Calculated properties

- fergusonite YNbO₄, Ni substitutional on Nb, site fraction 1/4: HSE06 (remark: doubtful: it includes the strain energy of another functional's geometry) substitution energy 11.22 eV
- B20 PtAl (P2₁3): HSE06 N(E) within ~0.4 eV of EF 0.178 states/eV per atom
- Ga₅PAs₃Sb (010) surface (Imm2), 4.0-Å-thick slab: LDA E_vac − E_CBM 3.87 eV
- Co₂AgCu₂ (R3m), Li substitutional on Cu (next to 6 Co and 6 Cu), site fraction 1/14: PBEsol N(E) within ~0.4 eV of EF 0.906 states/eV per atom, spin polarization around the Fermi energy -64.46 %, net spin magnetization integrated over the cell 22.14 μ_B, max. atomic spin moment ms 1.675 μ_B
- L12 TiAl₃ (111) surface (Pm-3m), 11.4-Å-thick slab: HSE06 theoretical Eg 0.00 eV [expt.: bulk TiAl3 (phase not stated): band gap 0 eV (metallic, no gap)]
- RuRh, (10-11) slab, ~9 Å slab cut parallel to {20-21} of the hexagonal parent structure, with Pt occupying the outermost Rh sites: r2SCAN vacuum work function 5.03 eV
- BaRhCu2 (R3m), (11-20) surface, 8.6 Å film: r2SCAN vacuum work function 3.00 eV
- MgCdSSe (100) surface (Pmn2₁), 6.2-Å-thick slab: BLYP ionization energy 5.72 eV